Computed values

1. Co2Ni4Pt3 (space group C2/m): DFT (PBEsol) mixing energy relative to Ni2Pt and Co2Pt in the P-3m1 structure -11.86 meV atom⁻¹, ν_VRH 0.293, longitudinal sound velocity vl (polycrystalline) 5.357 km/s, polycrystalline shear wave velocity 2.897 km/s, Debye temperature ΘD from the average sound velocity 417.0 K
2. Co4Ni2Pt3 (space group #12): optB86b-vdW (remark: doubtful: it includes the strain energy of another functional's geometry) mixing energy relative to Ni2Pt and Co2Pt in the P-3m1 structure -4.677 meV atom⁻¹